amorphous InGaZnO4 with a low mass density of 4.75 g cm⁻³, In atom (bonded to 5 O; 3.44 Å from the defect) at interstitial H (charge -1; as H on metal; nearest metals Ga at 1.6 Å, Ga at 2.0 Å, Ga at 2.8 Å, Zn at 3.3 Å and In at 3.4 Å) / r2SCAN meta-GGA (remark: not checked against measurements; a learned potential made the glass; usually not the lowest form at this charge; without the cell's charged background, about 0.2 eV higher per unit of positive charge; with the core hole its sign may differ) / initial-state ΔBE(In 1s) vs. the In mean in the defect-free film: 0.13 eV / defect-induced initial-state shift in the In 1s binding energy of the same atom: -0.13 eV